Simulation summary

With GGA-PBE, we obtain for orthorhombic FeIrP in Amm2, #38 an a-axis length of 3.667 Å, a lattice parameter b of 10.52 Å, a lattice parameter c of 5.985 Å, a D_calc of 12.04 g cm⁻³, an average nearest-neighbor distance of 2.258 Å and a shortest center-to-vertex distance in the Ir coordination polyhedron of 2.264 Å.

Calculations on hexagonal HfZr in P-6m2, #187 (biaxially strained by +2% in the (0001) plane) with GGA-PBEsol yield an a-axis length of 3.231 Å, a lattice parameter c of 4.989 Å, a D_calc of 9.930 g cm⁻³, an average nearest-neighbor distance of 3.115 Å, a shortest center-to-vertex distance in the Zr coordination polyhedron of 3.115 Å and a longest center-to-vertex distance in the Zr coordination polyhedron of 3.231 Å.